## TiSSe, point defect Te_S in a sheet, 1 of 12 replaced
DFT (PBE) results
remark: doubtful: it includes the strain energy of another functional's geometry
substitution energy: 1.16 eV

## PdTa2S3Se3, sheet
DFT (PBEsol) results
near-Fermi-level density of states (DOS, window half-width ≈ 0.4 eV): 0.147 states/eV per atom

## trigonal Ta2NbN3 in P3
PET-MAD-S 1.6 (machine-learned potential) results
heat of formation: -1.31 eV per atom

## cubic CoNi3Si8 in Pm-3m, point defect Al_Si, with 12.5% aluminum
DFT (PBEsol) results
a: 5.376 Å
average distance from the dopant site to its 4 nearest neighbors: 2.371 Å
ΔV_atom/V_atom: 1.124 %